Within r2SCAN's bands with HSE06's correction to the gap (without spin-orbit coupling), CaBe2P2 (P-3m1) (temperature: 300, carriers: holes, doping: 19) is found to have a theoretical band gap of the bands used of 1.37 eV.
Within r2SCAN's bands with HSE06's correction to the gap (without spin-orbit coupling), Mg₃P₂ (P3̄m1) (temperature: 300, carriers: holes, doping: 19) is found to have a theoretical band gap of the bands used of 1.84 eV.
K₃Au₃P₂ (R3̄m) (temperature: 300, carriers: electrons, doping: 19) was studied in r2SCAN's bands with HSE06's correction to the gap (without spin-orbit coupling), where its theoretical band gap of the bands used equals 1.71 eV.
Within r2SCAN's bands with HSE06+D3's correction to the gap (without spin-orbit coupling), SrS₂ (I4/mcm) (temperature: 300, carriers: holes, doping: 19) is found to have a theoretical band gap of the bands used of 2.34 eV.